First-principles data

| formula | theory | remark | thermodynamic energy threshold E_thr at 0 K [eV] |
|---|---|---|---|
| gas-phase dissociative ionization e⁻ + Hf(SiMe3)(OMe)3 → Hf(OMe)3 + SiMe3⁺ + 2 e⁻ | PBE0-D3(BJ)//ωB97X-D3(BJ) | not checked against measurements | 8.95 |